{"formula": "YSi", "sg": "Cmcm", "case": "random vacancies on the Si sublattice, 6.2 per 100 lattice sites, or 12% of the Si sites, begun with parallel moments", "xc": "PBEsol", "remark": "relaxed without spin", "magnetic moment magnitude averaged over atoms [μ_B]": 0.00, "maximum magnitude of the on-site magnetic moment [μ_B]": 0.08}
{"formula": "TiSi", "sg": "Pnma", "case": "site-exchange disorder, long-range order parameter 0.90, where 1 is ordered and 0 random, begun with parallel moments", "xc": "PBEsol", "remark": "relaxed without spin", "magnetic moment magnitude averaged over atoms [μ_B]": 0.00, "maximum magnitude of the on-site magnetic moment [μ_B]": 0.02}
{"formula": "Mo", "sg": "Im3̄m", "case": "chromium atoms randomly occupying molybdenum lattice sites, 25.0 per 100 lattice sites, begun with parallel moments", "xc": "LDA on PBEsol geometries", "remark": "from only two cells", "magnetic moment magnitude averaged over atoms [μ_B]": 0.00, "maximum magnitude of the on-site magnetic moment [μ_B]": 0.00}
{"formula": "NiAl", "sg": "Pm3̄m", "case": "tantalum atoms randomly occupying aluminum lattice sites, 11.8 per 100 lattice sites, or 24% of the Al sites, begun with parallel moments", "xc": "LDA on PBEsol geometries", "magnetic moment magnitude averaged over atoms [μ_B]": 0.00, "maximum magnitude of the on-site magnetic moment [μ_B]": 0.00}
{"formula": "Ni₃Al", "sg": "Pm3̄m", "case": "O atoms randomly occupying interstitial sites, 12.0 per 100 lattice sites, begun with parallel moments", "xc": "LDA on PBEsol geometries", "remark": "any ferromagnetism of this host is weak, and may not be real", "magnetic moment magnitude averaged over atoms [μ_B]": 0.02, "maximum magnitude of the on-site magnetic moment [μ_B]": 0.26}